At the r2SCAN+rVV10 level, a free-standing (100) slab of polar orthorhombic (Pca21) Hf0.5Zr0.5O2 with 6 cation layers (polar axis c, Hf and Zr in alternate planes, 1×2 cell, bare, doped with 1 Ta for Hf and 1 N for O per 51 Å² cell, dopants in the middle layers) (remark: not checked against measurements; the doped film is only metastable) shows a distance between the closest pair of Ta and N atoms of 1.95 Å and a mean change in the vectors of bonds distant from the dopant sites of 0.02 Å.
According to r2SCAN+rVV10, a free-standing (001) slab of polar orthorhombic (Pca21) HfO2 with 6 cation layers (P ∥ c, 1×2 lateral cell, 2 OH⁻ on the positive end and 2 H⁺ on the negative end, 1 Hf replaced by Ta and 1 O replaced by N per 52 Å² cell, dopants in cation layer 1 counted from the negative face) (remark: not checked against measurements) has a distance between the closest pair of Ta and N atoms of 3.88 Å and a mean change in the vectors of bonds distant from the dopant sites of 0.00 Å.